Calculations on the (100) surface of Pb3CdS4 in Imm2 (4.1 Å film) with r2SCAN yield an electron affinity χ of 2.73 eV.